First-principles data

- orthorhombic Ti₂EuNaO₆ (Pmc2₁, orthorhombic): r2SCAN enthalpy of formation -3.2 eV/atom
- orthorhombic TlPO₄ (Cmcm, orthorhombic): r2SCAN+rVV10 computed bandgap 1.5 eV
- orthorhombic TiNa₂O₃ (Fddd, orthorhombic): r2SCAN magnetization M 0.0 μB per atom
- cubic Zn₃Ba₃Sb₄ (I4̄3d, cubic): a learned potential, which relaxed it where DFT didn't MLIP-relaxed volume 28.20 A^3/atom, MLIP formation energy of the MLIP-relaxed structure -0.766 eV/atom, ML-potential energy above competing phases at the potential's own optimised structure 97 meV per atom
- KInO2 (R-3m): r2SCAN bulk modulus B 101 GPa
- monoclinic MnBiTeO₆ (C2, monoclinic): r2SCAN+U enthalpy of formation -1.5 eV/atom
- YCu2O4 (C2/c): PBE volumetric mass density 5.94 g cm⁻³, energy relative to competing phases -32 meV per atom, E_coh per atom 5.05 eV/atom, electronic DOS g(E_F) 0.12 per eV per atom
- Rb2PdO2 (Immm): PBE computed smallest direct gap 1.32 eV